Calculated properties

At the MS-PBEl level, the Al1 Fe1(001) surface (Imma) (16.3 Å film) (remark: doubtful: it includes the strain energy of another functional's geometry) shows a surface energy of 1.65 J/m2.

According to r2SCAN+rVV10, the (110) surface of Ti3WIr2 (P4/mmm) (8.8 Å film) has a surface energy of 2.69 J/m2.

According to DFT-LDA, the Pb1 S1(11-20) surface (P63/mmc) (12.2 Å film) has a surface energy of 0.48 J/m2.

According to SevenNet-0 (machine-learned potential), the hexagonal Laves phase NbCr2(10-10) surface (12.6 Å film) has a surface energy of 2.85 J/m2.

At the r2SCAN+rVV10 level, the Co1 Mn3 Si2 V2(11-20) surface (R3m) (9.9 Å film) (remark: doubtful: it includes the strain energy of another functional's geometry) shows a surface energy of 2.77 J/m2.

At the GGA-PBEsol level, the Be1 Cd4 Te5(100) surface (Imm2) (8.9 Å film) shows a surface energy of 0.26 J/m2.

According to r2SCAN meta-GGA, the Mo4 Ta1 W1(100) surface (Cmmm) (8.9 Å film) has a surface energy of 3.09 J/m2.

According to BEEF-vdW, the I1 O5 Sr2(001) surface (C2) (11.3 Å film) (remark: doubtful: it includes the strain energy of another functional's geometry) has a surface energy of 0.52 J/m2.

At the GGA-PBEsol level, the Ag2 Sr1 Te2(001) surface (C2/c) (13.5 Å film) shows a surface energy of 0.14 J/m2.

At the PET-OMat-S+D3(BJ) (machine-learned potential) level, the La1 Rb1 Se2(11-20) surface (R-3m) (17.6 Å film) shows a surface energy of 0.68 J/m2.

According to PET-MAD-S 1.6 (machine-learned potential), the Br2 Cl4 Pt1 Tl2(101) surface (I4/mmm) (17.1 Å film) has a surface energy of 0.09 J/m2.

According to HSE06 hybrid DFT, the (110) surface of Ga7Al3 (C2/m) (15.3 Å film) (remark: doubtful: it includes the strain energy of another functional's geometry) has a surface energy of 0.61 J/m2.

According to r2SCAN meta-GGA, the Ag3 In1(001) surface (Pmmn) (10.2 Å film) has a surface energy of 0.71 J/m2.

According to DFT-LDA, the stannite Cu2CdGeS4(100) surface (8.2 Å film) (remark: doubtful: it includes the strain energy of another functional's geometry) has a surface energy of 1.11 J/m2.

At the PET-OMat-S (machine-learned potential) level, the Ru1 Si1 Zn2(10-10) surface (P63/mmc) (10.3 Å film) shows a surface energy of 1.76 J/m2.

According to GGA-PBEsol, the As2 In5 P1 Sb2(100) surface (Imm2) (8.8 Å film) has a surface energy of 0.49 J/m2.